We ran PBEsol on a sheet of GeAsSe (+1% biaxial strain in its plane) and found that its nearest-neighbor distance averaged over all atoms is 2.405 Å, its vertical height h between the lowest and highest atoms is 3.390 Å, its minimum first-shell coordination distance d_min of Se is 2.371 Å and its longest Se bond length in the first coordination shell is 2.390 Å. When Sr2MgWO6 (I4/m) (+1.6% uniaxial strain along [001], other dimensions held) is calculated with PBEsol, the nearest-neighbor distance averaged over all atoms is 2.077 Å, the minimum first-shell coordination distance d_min of O is 1.924 Å and the longest O bond length in the first coordination shell is 2.108 Å. We ran PBE on a freestanding sheet of Mo1 S1 Se3 Te2 W2 (biaxial strain ε∥ = +0.75%) and found that its nearest-neighbor distance averaged over all atoms is 2.549 Å, its vertical height h between the lowest and highest atoms is 3.873 Å, its minimum first-shell coordination distance d_min of Se is 2.543 Å and its longest Se bond length in the first coordination shell is 2.565 Å. When Ge1 O6 Si2 (#21) ((001) biaxial strain, ε∥ = +2%, ε⊥ = 0) is calculated with r2SCAN, the nearest-neighbor distance averaged over all atoms is 1.637 Å, the minimum first-shell coordination distance d_min of Ge is 1.741 Å and the longest Ge bond length in the first coordination shell is 1.741 Å.